Crystal & Case & Theory & Remark & Longitudinal wave velocity along the c axis at constant electric displacement [km s⁻¹] \\
\hline
GaN (wurtzite), Be content 25% and Sn content 25% of cation sites & stress-free, one quasi-random Ga24Be12Sn12N48 cell & DFT (LDA) & not checked against measurements & 7.59 \\
AlN (wurtzite), Li content 4.17% and Ta content 4.17% of cation sites & stress-free, one quasi-random Al44Li2Ta2N48 cell & r²SCAN+rVV10 & - & 9.94 \\
lanthanum-doped wurtzite AlN (8.33% of cation sites) & (0001) film at +2% biaxial strain, one quasi-random Al44La4N48 cell & DFT (LDA) & not checked against measurements & 9.24 \\
w-GaN & (0001) film at +3% biaxial strain & DFT (LDA) & not checked against measurements & 7.74 \\
wurtzite Al0.75Sc0.25N with Hf on 6.25% of the cation sites and compensating vacancies on 2.08% of the cation sites & (0001) film at -3% biaxial strain, one quasi-random Al32Sc12Hf3N48 cell & DFT (PBEsol) & not checked against measurements & 8.27 \\
wurtzite-type AlN with Y substituting 25% of the cations in c-axis-oriented columns & stress-free, Al36Y12N48 cell & DFT (r2SCAN) & - & 8.95 \\
AlN (wurtzite), Sr content 25% and Hf content 25% of cation sites & stress-free, one quasi-random Al24Sr12Hf12N48 cell & DFT (LDA) & - & 5.30 \\
scandium-doped wurtzite AlN (16.7% of cation sites) & (0001) film at -1% biaxial strain, one quasi-random Al40Sc8N48 cell & DFT (LDA) & not checked against measurements & 9.86 \\
ZnO (wurtzite), Li content 4.17% and Al content 4.17% of cation sites & stress-free, one quasi-random Zn44Li2Al2O48 cell & DFT (r2SCAN) & not checked against measurements & 6.48 \\
gadolinium-doped wurtzite AlN (8.33% of cation sites) & (0001) film at -2% biaxial strain, one quasi-random Al44Gd4N48 cell & DFT (r2SCAN) & not checked against measurements & 9.89 \\
anion-substituted wurtzite Al0.75Sc0.25N with 2.08 C and 2.08 O atoms per 100 anion sites & stress-free, one quasi-random Al36Sc12CN46O cell & DFT (LDA) & - & 9.03 \\
AlN (wurtzite), Zn content 4.17% and Si content 4.17% of cation sites & stress-free, one quasi-random Al44Zn2Si2N48 cell & hybrid DFT (HSE06) & - & 10.96 \\